With rev-vdW-DF2//r²SCAN+rVV10, we obtain for MoO2Cl2 adsorbed on a full inhibitor layer of (dimethylamino)trimethylsilane (bound by SiMe3(NMe2) → SiC5H14N* + ½ H2; 1.8 per nm²), less one molecule per cell, on clean Pt(111) (1.67 nm² surface unit cell) (remark: not checked against measurements) a molecular adsorption energy, E(surface + molecule) − E(surface) − E(molecule) of -1.15 eV. Calculations on MoCl5 adsorbed on a full inhibitor layer of trimethoxy(propyl)silane (bound by Si(nPr)(OMe)3 + H* → SiC5H13O2* + CH4O; 2.0 per nm²), less one molecule per cell, on a-TiO2 with a surface OH coverage of 4.1 per nm² (1.46 nm² surface unit cell) with r²SCAN+rVV10 (remark: not checked against measurements; one patch of a glass that a learned potential made) yield a molecular adsorption energy, E(surface + molecule) − E(surface) − E(molecule) of -1.45 eV. With ωB97M-V//r²SCAN+rVV10, we obtain for diethylzinc adsorbed on a-Al2O3 with a surface OH coverage of 7.2 per nm² (1.11 nm² surface unit cell) (remark: not checked against measurements; one patch of a glass that a learned potential made; the slab has a lower form) a molecular adsorption energy, E(surface + molecule) − E(surface) − E(molecule) of -1.15 eV. Calculations on tetrakis(dimethylamido)hafnium adsorbed on a full inhibitor layer of N,N-dimethylaniline (bound by PhNMe2 → C8H10N* + ½ H2; 1.9 per nm²) on clean Ru(0001) (1.57 nm² surface unit cell) with r²SCAN+rVV10 (remark: not checked against measurements) yield a molecular adsorption energy, E(surface + molecule) − E(surface) − E(molecule) of -0.93 eV. With rev-vdW-DF2//r²SCAN+rVV10, we obtain for tetraisopropoxohafnium adsorbed on a full inhibitor layer of butanethiol (bound by BuSH → C4H9S* + ½ H2; 6.1 per nm²) on clean Cu(111) (1.48 nm² surface unit cell) (remark: not checked against measurements) a molecular adsorption energy, E(surface + molecule) − E(surface) − E(molecule) of -0.64 eV. With HSE06-D3(BJ)//r²SCAN+rVV10, we obtain for tricarbonyl(trimethylenemethane)ruthenium adsorbed on a full inhibitor layer of bis(dimethylamino)dimethylsilane (bound by SiMe2(NMe2)2 + H* → SiC4H12N* + C2H7N; 1.4 per nm²) on Cu2O(100) model of the Cu native oxide, with 5.6 bridging OH sites per nm² (1.43 nm² surface unit cell) (remark: not checked against measurements) a molecular adsorption energy, E(surface + molecule) − E(surface) − E(molecule) of -0.71 eV. Calculations on bis(cyclopentadienyl)dihydridomolybdenum adsorbed on amorphous MoO3 with 4.1 OH/nm² (model of the native oxide on Mo) (1.46 nm² surface unit cell) with optB88-vdW//r²SCAN+rVV10 (remark: not checked against measurements; one patch of a glass that a learned potential made) yield a molecular adsorption energy, E(surface + molecule) − E(surface) − E(molecule) of -2.05 eV. Calculations on tetrakis(dimethylamido)hafnium adsorbed on a full inhibitor layer of butylphosphonic acid (bound by BuPO3H2 + OH* → PC4H10O3* + H2O; 4.5 per nm²) on hydroxylated m-ZrO2(-111) surface (4.5 bridging OH/nm²) (1.33 nm² surface unit cell) with rev-vdW-DF2//r²SCAN+rVV10 (remark: not checked against measurements; the reference layer relaxed to a lower form) yield a molecular adsorption energy, E(surface + molecule) − E(surface) − E(molecule) of -0.63 eV. Calculations on HfCl4 adsorbed on a full inhibitor layer of C6H6 (bound by C6H6 → C6H5* + ½ H2; 2.7 per nm²) on clean W(110) (1.48 nm² surface unit cell) with rev-vdW-DF2//r²SCAN+rVV10 (remark: not checked against measurements) yield a molecular adsorption energy, E(surface + molecule) − E(surface) − E(molecule) of -0.52 eV. With optB88-vdW//r²SCAN+rVV10, we obtain for H2 adsorbed on amorphous Si3N4 with 4.3 NH2 and 4.3 NH per nm², carrying the product of N-H* + Ru(EtCp)(dmpd) → N-Ru(EtCp)* + Hdmpd (1.16 nm² surface unit cell) (remark: not checked against measurements; includes a rearrangement of the surface; one patch of a glass that a learned potential made; the precursor's own reaction is doubtful; the reference surface relaxed to a lower form; the slab has a lower form) a molecular adsorption energy, E(surface + molecule) − E(surface) − E(molecule) of -0.20 eV. With optB88-vdW//r²SCAN+rVV10, we obtain for tricarbonyl(trimethylenemethane)ruthenium adsorbed on a full inhibitor layer of (dimethylamino)trimethylsilane (bound by SiMe3(NMe2) → SiC5H14N* + ½ H2; 0.9 per nm²) on bare NiSi(010) slab cut from the Pnma cell with b as its shortest edge (1.13 nm² surface unit cell) (remark: not checked against measurements; the slab has a lower form) a molecular adsorption energy, E(surface + molecule) − E(surface) − E(molecule) of -0.86 eV. With RPBE//r²SCAN+rVV10, we obtain for tetrakis(dimethylamido)hafnium adsorbed on clean TiN (100) facet (1.16 nm² surface unit cell) (remark: not checked against measurements) a molecular adsorption energy, E(surface + molecule) − E(surface) − E(molecule) of 0.68 eV.